{"compound": "the reaction CH2NC(CH3)NC* → CHNC(CH3)NC* + H* on Ru(0001)", "method": "RPBE//rev-vdW-DF2", "transition-state energy relative to the adsorbed reactant [eV]": 0.36}